Simulation summary

crystal; space group; functional; volume [Å³/atom]
Hg5 Mg1 Se6; R3; r²SCAN; 29.1